Computed values

Q: What does HSE06 give for an O vacancy with added 2 F near the interface of amorphous Al2O3 on amorphous InGaZn4O7 (1.9 Å into the amorphous Al2O3 from interface 1) (remark: one site in one model; the glass itself may hold the carrier; this method missed its lab check)?
A: The Fermi level above the amorphous InGaZn₄O₇ VBM at which charge states +2 and +1 have equal formation energy is 0.53 eV and the Fermi level above the amorphous InGaZn₄O₇ VBM at which charge states +1 and 0 have equal formation energy is 0.53 eV.

Q: What does r²SCAN give for O vacancy with added N near the amorphous HfO₂/amorphous InGaZn₄O₇ interface (in the amorphous InGaZn₄O₇, 0.9 Å away from interface 2) (remark: one site in one model; one charge is only metastable; the glass itself may hold the carrier; includes a wider rearrangement of the stack; the same calculation in HSE06 missed its lab check)?
A: The Fermi level above the amorphous InGaZn₄O₇ VBM at which charge states +4 and +3 have equal formation energy is 1.37 eV and the Fermi level above the amorphous InGaZn₄O₇ VBM at which charge states +2 and +1 have equal formation energy is 1.41 eV.